Simulation summary

HSE06 gives substitutional F on the O site complexed with substitutional Al on the Sn site (FO–AlSn) in rutile stannic oxide (charge +1, spin 1/2, about Cs symmetry, nucleus: Sn with 6 O at 2.03 to 2.24 Å, 2.24 Å from the atom with the most spin) (remark: the isotropic part lacks core polarization) a principal ¹¹⁹Sn hyperfine coupling constant of smallest magnitude of 81.4 MHz, an intermediate-magnitude principal component of the tin-119 hyperfine interaction of 85.8 MHz and a largest-magnitude ¹¹⁹Sn A-tensor principal component of 101 MHz. HSE06 predicts that Sn on Hf's site next to interstitial Cu in monoclinic HfO2 in P21/c (charge 0, spin 1/2, about C1 symmetry, nucleus: Sn with 5 O at 2.03 to 2.21 Å and 1 Cu at 2.45 Å, part of the defect and with the most spin) (remark: this charge is never the stable one; the isotropic part lacks core polarization) has a principal ¹¹⁹Sn hyperfine coupling constant of smallest magnitude of -20242 MHz, an intermediate-magnitude principal component of the tin-119 hyperfine interaction of -20244 MHz and a largest-magnitude ¹¹⁹Sn A-tensor principal component of -20629 MHz.